First-principles data

r²SCAN predicts that In2Sc3GaN6 [Pm] has a mean electron mass of 0.28 electron masses.

Measurements on unstrained In2O3 (Ia-3) find an electron mass of 0.3 m_e (crystalline). r²SCAN predicts that corundum-type In2O3 [R-3c] (+2.25% shear strain between [0001] and [1-100]) (remark: doubtful: the differences between the cells may be largely numerical noise or rounding) has a mean electron mass of 0.19 electron masses.

rMS-RPBEl predicts that In2Al5P6As [R3m] has a mean electron mass of 0.35 electron masses.

r²SCAN gives Cs2ZnSi [Cmcm] (remark: doubtful) a mean electron mass of 0.49 electron masses.

r²SCAN+D3(BJ)-ATM predicts that hexaiodobenzene (C6I6) ((001) plane strained biaxially by -1.5%) has a mean electron mass of 0.63 electron masses.

HSE06 predicts that Be4HgTe5 [I-4m2] has a mean electron mass of 0.67 electron masses.

r²SCAN+rVV10 gives Ge2H4O2SSe [Pc] a mean electron mass of 0.73 electron masses.

HLE16 gives Mg3Cd4Se7 [R3m] a mean electron mass of 0.27 electron masses.